First-principles data

formula, system, theory, remark, result
α-cristobalite SiO2(101) at a hydroxyl coverage of 4.9 nm⁻² (one OH per silanol Si), "reaction O-InMe2* + H2O2 → O-InMe(OMe)* + H2O (oxidant's insertion; following O-H* + InMe3 → O-InMe2* + CH4; the grafted In is bonded to one O and one OH of the surface), periodic cell with a 1.63 nm² cross section", HSE06-D3(BJ)//r2SCAN+rVV10, not checked against measurements, E(pre-reaction complex) − E(surface) − E(gas-phase reactant) -0.82 eV; net energy change from isolated reactants to isolated products at the most favorable site examined -3.33 eV
(110) surface of diamond covered with hydrogen except at the reaction site, "reaction H(g) + CH3* → CH4(g) (abstraction by a radical) at a surface C atom, H on an adjacent C, 1.07 nm² surface cell", ωB97M-V//r2SCAN+rVV10 with a CCSD(T) cluster correction, not checked against measurements, "adsorption energy before reaction, E(adsorbed) − E(separated) -0.01 eV; ΔE_rxn from the separated reactants to the separated products -1.66 eV; energy of reaction from isolated reactants to adsorbed products, before any product desorbs -1.84 eV; ΔE_des of the gaseous product 0.18 eV"
β-Si3N4(0001) with 6.0 NH2 and 6.0 NH per nm², "reaction N-H* + SiHMe3 → N-SiMe3* + H2 (first ligand exchange), 1.50 nm² cell", HSE06-D3(BJ)//r2SCAN+rVV10 with a CCSD(T) cluster correction, not checked against measurements, E(pre-reaction complex) − E(surface) − E(gas-phase reactant) -0.40 eV; ΔE_rxn (separated reactants → separated products) -0.86 eV; E(adsorbed products before desorption) − E(separated reactants) -0.91 eV; energy required to desorb the gaseous product 0.04 eV
Cl-covered Ge(001)-2×1, "reaction P(SiH3)3(g) + Cl* → P(SiH3)2* + SiH3Cl(g) (exchange with a surface group; the two bonds swap partners) at a surface Sn atom next to Ge, 2.56 nm² cell", rev-vdW-DF2//r2SCAN+rVV10, not checked against measurements, "adsorption energy before reaction, E(adsorbed) − E(separated) -0.55 eV; ΔE_rxn from the separated reactants to the separated products -0.46 eV; energy of reaction from isolated reactants to adsorbed products, before any product desorbs -0.47 eV; ΔE_des of the gaseous product 0.01 eV"
F-terminated bixbyite In2O3(111) (3.4 F nm⁻²), "ligand transfer F* + SOCl2 → Cl* + SOFCl, which hands Cl to a top In atom (originally bonded to 3 O and 3 F), lateral cell area of 1.78 nm²", r2SCAN+rVV10, not checked against measurements; the reagent may bind far more strongly at the surface's O, E_ads of the reactant prior to reaction (more negative = stronger binding) -0.99 eV
Si(100)-(2×1):Cl with one Cl on each dimer atom, "etch step Cl(g) → Cl (on its neighbour Si), with the surface's C-Si (the named bond) parted (the first reaction of Cl• near the C-Si dimer bond of (*Si)2(*SiCl)CCl; C in place of the reacting Si atom), lateral cell area of 1.18 nm²", HSE06-D3(BJ)//r2SCAN+rVV10, not checked against measurements; without the halogen atom's spin-orbit coupling, E_ads of the reactant prior to reaction (more negative = stronger binding) -0.21 eV
bare monoclinic WO3(001), "etch step F2(g) → F (on 1 O) + F (on 1 W) (F2 breaking its F-F bond), 1.08 nm² cell", RPBE//r2SCAN+rVV10, not checked against measurements, E_ads of the reactant prior to reaction (more negative = stronger binding) 0.19 eV; reaction energy from the separated reactants to the product -0.46 eV
H/Si0.5Ge0.5(100)-(2×1) at a coverage of one H on each dimer atom, "etch step (*GeH)(*Si)2SiH + HF(g) → (*Si)2SiHF + *GeH2 (HF breaking the Si-Ge dimer bond), scission of the 2.46 Å bond at the Si center initially coordinated by one H (1.49 Å), two Si (2.35, 2.36 Å) and one Ge (2.46 Å), 1.22 nm² cell", HSE06-D3(BJ)//r2SCAN+rVV10, not checked against measurements; one random arrangement of the alloy, E_ads = E(surface + reactant) − E(surface) − E(reactant) -0.20 eV